| Compound | System | Theory | Remark | Fermi level, counted upwards from the conduction band minimum, at which the ion takes two electrons and parts into a neutral O vacancy and a distant ion (charge +1) [eV] |
|---|---|---|---|---|
| O-site Cl dopant in a-InGaZnO₄ (270 K/ps quench) | parent site O, CN = 3: Ga (1.82 Å), In (2.14 Å), In (2.32 Å) | HSE06 (relaxed in HSE06) | a learned potential made the glass; not checked against measurements; one site in one model; includes a lasting rearrangement of the glass | 0.35 |
| O-site F in amorphous In-Ga mixed oxide ([In]:[Ga] = 3:1) | O site, d(O–Ga) = 1.89, 1.98 Å and d(O–In) = 2.15, 2.45 Å in the pristine structure | hybrid DFT (HSE06) | a learned potential made the glass; not checked against measurements; one site in one model; includes a lasting rearrangement of the glass | 1.12 |
| O-site Cl in amorphous Ga-Zn mixed oxide ([Ga]:[Zn] = 5:1) | at the oxygen site bound to gallium at 1.81 and 1.92 Å and to zinc at 2.02 Å before defect formation | hybrid DFT (HSE06) | a learned potential made the glass; not checked against measurements; one site in one model | -0.16 |